Simulation summary

An isolated sheet of CdTiBr5Cl was studied in DFT-PBE (remark: doubtful: the cell and its end members may not have kept one structure), where its mixing enthalpy ΔH_mix with respect to CdTiCl6 and CdTiBr6 in the same 2D structure equals -1.309 meV/atom.